* Fe3Ga2 intermetallic in R-3m, Sn_Ga, 1 in 14: r2SCAN DOS within ~0.4 eV of E_F 0.483 states/eV per atom, spin polarization near the Fermi level -41.85 %, net μ_spin per cell 52.35 μ_B, maximum local spin moment 2.752 μ_B
* Mg6Ga5Al intermetallic in Immm, neutral V_Ga (site 1 of 3), 36-atom cell: rMS-RPBEl DOS within ~0.4 eV of E_F 0.357 states/eV per atom
* TiV2Sn intermetallic in P42/mmc, neutral v_Ti, 32-atom cell: OFR2 DOS within ~0.4 eV of E_F 1.288 states/eV per atom
* Au1 C2 Si1 Ta4 in P-6m2, neutral V_C, 32-atom cell: HSE06 DOS within ~0.4 eV of E_F 0.365 states/eV per atom